Computed values

formula, case, functional, remark, result
adsorbate-free Ge(100) reconstructed p(2×2) with buckled dimers, "reaction H2O → OH* + H* (dissociative adsorption), 1.28 nm² slab cell", r²SCAN+rVV10, -, "ZPE correction to the activation barrier, relative to the adsorbed state -0.16 eV; ZPE correction to the apparent activation barrier, measured from the separated reactants -0.07 eV; ZPE correction to the adsorption energy of the unreacted adsorbed state 0.09 eV; zero-point correction to ΔE_rxn, from the separated reactants to the product -0.02 eV"
"InSb (110) surface, otherwise clean", "reaction AsH2C(CH3)3(g) + CH3* → AsHC(CH3)3* + CH4(g) (exchange with a surface group; the molecule's H atom bonds to the surface group's C atom, and the rest of the molecule stays on the surface) at a surface In atom, neighbouring Sb capped by H, 1.80 nm² simulation cell", r²SCAN+rVV10, -, "ZPE correction to the activation barrier, relative to the adsorbed state -0.08 eV; ZPE correction to the apparent activation barrier, measured from the separated reactants -0.07 eV; ZPE correction to the adsorption energy of the unreacted adsorbed state 0.01 eV; zero-point vibrational energy (ZPVE) correction to the reaction energy between separated reactants and separated products 0.04 eV"
hydroxylated bixbyite In2O3(111) surface with a bridging OH density of 3.4 nm⁻², "reaction O-H* + Ti(OiPr)4 → O-Ti(OiPr)3* + iPrOH (first ligand exchange), 1.78 nm² slab cell", r²SCAN+rVV10, a more strongly bound state lies off this path, "ZPE correction to the activation barrier, relative to the adsorbed state 0.01 eV; ZPE correction to the adsorption energy of the unreacted adsorbed state 0.00 eV"
InN(0001) with H background coverage around the reaction site, "reaction Ga(CH3)3(g) + NH2* → NH(Ga(CH3)2)* + CH4(g) (exchange with a surface group; the two bonds swap partners) at a surface In atom, H-covered to 0.75 monolayer, next to an H-covered In, 1.30 nm² periodic surface cell", r²SCAN+rVV10, other bonds change too; the surface rearranged as it relaxed, "ZPE(TS) − ZPE(initial state of the path) -0.18 eV; ZPE correction to the apparent activation barrier, measured from the separated reactants -0.09 eV; zero-point vibrational energy (ZPVE) correction to the reaction energy between separated reactants and separated products -0.03 eV"
"Cl-Si(100) surface (2×1, 1 Cl on each dimer atom)", "etch step Cl2(g) → Cl (on the site's neighbour Si) + Cl (on the site's own Si), with the surface's Si-Si parted (the first reaction of Cl2 near the Si-Si back bond of (*O)(*Si)(*SiCl)SiCl; O inserted in one of its back bonds), periodic slab with a lateral area of 1.18 nm²", r²SCAN+rVV10, -, zero-point energy correction to the barrier relative to the adsorbed reactant -0.01 eV; change in zero-point energy from the separated reactants to the transition state 0.00 eV; zero-point energy correction to the adsorption energy prior to reaction 0.01 eV; zero-point vibrational energy (ZPVE) contribution to the reaction energy from isolated reactants to product 0.05 eV
4H-SiC (000-1) surface with the remaining sites H-covered, "reaction H2O(g) → OH* + H* (dissociative adsorption) at two neighbouring top atoms (bare C and bare C), 0.98 nm² slab cell", r²SCAN+rVV10, -, "ZPE correction to the activation barrier, relative to the adsorbed state -0.08 eV; ZPE correction to the apparent activation barrier, measured from the separated reactants -0.04 eV; ZPE correction to the adsorption energy of the unreacted adsorbed state 0.04 eV; zero-point correction to ΔE_rxn, from the separated reactants to the product 0.12 eV"
bare Au(111), "reaction WF6 → WF5* + F* (dissociative adsorption), 1.16 nm² cell", r²SCAN+rVV10, -, "ZPE correction to the activation barrier, relative to the adsorbed state -0.02 eV; ZPE correction to the apparent activation barrier, measured from the separated reactants -0.03 eV; ZPE correction to the adsorption energy of the unreacted adsorbed state -0.01 eV"
"AlN (10-10) surface, otherwise clean", "reaction H2(g) + C2H5* → H* + C2H6(g) (exchange with a surface group; the molecule's H atom bonds to the surface group's C atom, and the rest of the molecule stays on the surface) at a surface Al atom, neighbouring N capped by H, 1.23 nm² simulation cell", r²SCAN+rVV10, -, "ZPE correction to the activation barrier, relative to the adsorbed state -0.01 eV; ZPE correction to the apparent activation barrier, measured from the separated reactants 0.12 eV; ZPE correction to the adsorption energy of the unreacted adsorbed state 0.13 eV; zero-point vibrational energy (ZPVE) correction to the reaction energy between separated reactants and separated products 0.19 eV"